DFT results

compound, symmetry, case, theory, volume [Å³ per atom]
Mg₂Cd₂HgTe₅, Cm, under biaxial strain of +1% in the (001) plane, PET-MAD-S 1.6 (machine-learned potential), 34.9
V₂CS, P6₃/mmc, -, HSE06, 11.1
Ta₈AlP₃, P422, -, GAM, 15.1
MnPd₂Li, Fm3̄m, -, PBEsol, 13.6
Cu₉In₂Ge, P4/mmm, under biaxial strain of -1% in the (110) plane, BEEF-vdW, 14.1
Ca₈Co, Fm3̄m, -1.5% strain applied along the [110] axis, PBEsol, 36.0
In₅P₄Sb, I4̄m2, -, r2SCAN, 27.5
Ti2TaSn, P42/mmc, +2% biaxial strain in the (001) plane, SevenNet-l3i5 (machine-learned potential), 18.8